DFT results

AuLa2Ge (Fm-3m) / PBEsol / elastic tensor component C44: 14.45 GPa / Voigt-Reuss-Hill Poisson ratio ν_VRH: 0.413 / longitudinal sound speed in the polycrystalline material: 3.121 km s⁻¹ / polycrystalline shear wave velocity: 1.202 km s⁻¹ / θD^el: 137.6 K
CsBr3(010) (Pnma), slab thickness = 16.4 Å / r2SCAN+rVV10 / γ_surf: 0.15 J m⁻²
Ge2Si5C (I-4) / PET-MAD-S 1.6 (machine-learned potential) / bulk modulus: 102 GPa
Ag2Se (Pnma) / HISS+SOC / computed min. direct gap: 0.532 eV; vs experimental value: Ag2Se (P212121): band gap 0.08 eV (293 K)
Sn2ZnSr (P21/m), Zn-site Ga, 12.5% Ga-doped / vdW-DF2 / D(E) averaged from about 0.4 eV below to about 0.4 eV above EF: 0.282 states/eV per atom
GaMnCuS3 (P1), neutral Cu on the Ga site, 36-atom supercell / PBEsol (remark: doubtful: the moment doesn't fit the electron count, so bands are partly filled on this k-mesh) / total spin moment per cell: 1.579 Bohr magnetons / largest local magnetic moment (spin contribution): 3.945 Bohr magnetons
B2TeSeS2 (P-1) / vdW-DF3-opt2 (remark: doubtful: it includes the strain energy of another functional's geometry) / E_f: -0.13 eV atom⁻¹
Rb7KH2Cl2Br4 (Cm) / HSE06 / mean separation ⟨d⟩ between potassium and its 6 closest neighbors: 3.297 angstrom / mean separation ⟨d⟩ between rubidium and its 6 closest neighbors: 3.347 angstrom
In7Pd2Sc(100) (I4/mmm), slab thickness = 4.5 Å / BEEF-vdW / E_vac − EF: 4.36 eV
Bi2MoTi5 (I4/mmm), Ti-site Ta (14-fold site), on 1 of 20 sublattice sites / HSE06 / D(E) averaged from about 0.4 eV below to about 0.4 eV above EF: 0.663 states/eV per atom
In2CuCo (P4/mmm), Cu-site Au, on 1 of 8 sublattice sites / PBEsol / energy of substitution: -0.19 eV
MnP-type IrSi(110), slab thickness = 8.4 Å / LDA (remark: doubtful: it includes the strain energy of another functional's geometry) / γ_surf: 2.59 J m⁻²
InZnLa (P63mc), Zn-site Cd, on 1 of 8 sublattice sites / r2SCAN / energy of substitution: -0.01 eV
CdSnPSb (I212121), Fe substituting for Sn, 1 in 8 / HSE06 (remark: doubtful: the moment doesn't fit the electron count, so bands are partly filled on this k-mesh) / computed E_gap (HOMO-LUMO): 0.000 eV / total spin moment per cell: 4.25 Bohr magnetons / largest local magnetic moment (spin contribution): 3.631 Bohr magnetons
Hf4AuC2P (P-6m2) / optPBE-vdW / D(E) averaged from about 0.2 eV below to about 0.2 eV above EF: 0.413 states/eV per atom
Al2CuTi (R-3m) / PBEsol / D(E) averaged from about 0.2 eV below to about 0.2 eV above EF: 0.760 states/eV per atom
BiTl2Na2Cs2Sb (Pm) / PBEsol (remark: doubtful: the gap is so narrow that the bands may be inverted) / electron band mass: 0.32 mₑ
SnPbMgSe3(11-20) (P3m1), slab thickness = 8.3 Å / HISS / computed min. direct gap: 2.327 eV
CrV2Ti(110) (P4/mmm), slab thickness = 6.2 Å / LDA / D(E) averaged from about 0.2 eV below to about 0.2 eV above EF: 1.396 states/eV per atom
Pt7In (Fm-3m), Ag substituting for In, 1 in 4 / optPBE-vdW / D(E) averaged from about 0.4 eV below to about 0.4 eV above EF: 1.096 states/eV per atom
In2Au3Pd6Sb(001) (Immm), slab thickness = 19.3 Å / PET-MAD-S 1.6 (machine-learned potential) / γ_surf: 1.23 J m⁻²
CoNb2(101) (I4/mcm), slab thickness = 5.7 Å / r2SCAN / D(E) averaged from about 0.2 eV below to about 0.2 eV above EF: 1.184 states/eV per atom
GaMnMg2N4(110) (Pmn21), slab thickness = 8.5 Å / HSE06 / ionization energy: 4.76 eV
TaHf2S3Te3 (Cm), nanosheet, 2L / r2SCAN+D3(BJ) / cleavage energy: 0.36 J m⁻²
Cu2MgSiS2Se2 (C2), S-site P, on 1 of 8 sublattice sites / PBEsol / energy of substitution: 1.54 eV
AlNiHf (P-62m), Ni-site Au (6-fold site), on 1 of 9 sublattice sites / WC / D(E) averaged from about 0.4 eV below to about 0.4 eV above EF: 0.462 states/eV per atom
stannite Cu2CdSnS4 (I-42m), Pb substituting for Cu, 1 in 8 / r2SCAN / a-axis length: 5.672 angstrom / c lattice constant: 11.13 angstrom / ⟨dNN⟩ (dopant site, 4-fold coordination): 2.782 angstrom / relative change in volume per atom: 5.539 %
GaIrY (Pnma), Y-site Sc, on 1 of 8 sublattice sites / r2SCAN / energy of substitution: 0.14 eV
In2Ag2Au7(110) (C2/m), slab thickness = 18.6 Å / PBEsol / E_vac − EF: 4.60 eV
Al4Pt4Mo2Nb (Cm) / vdW-DF3-opt1 (remark: doubtful: the average over energy may be far from the value at the Fermi level itself, and can even change the other way) / D(E) averaged from about 0.4 eV below to about 0.4 eV above EF: 0.600 states/eV per atom
Re4FeSi3 (I4/mcm) / r2SCAN / E_f: -0.15 eV atom⁻¹
GaCoRuGe (F-43m), Ga-site Hg, on 1 of 8 sublattice sites / r2SCAN+rVV10 / energy of substitution: 2.09 eV